Simulation summary

## ZrNb2Mo2 (space group Cmcm), (001) surface, 7.0 Å film
HSE03 results
work function Φ: 4.68 eV

## TiSn2PtSe8 (space group P1), neutral Se vacancy (site 3 of 8), 24-atom cell
HISS results
electronic DOS in a window of about ±0.4 eV centered on the Fermi energy: 0.088 states/eV per atom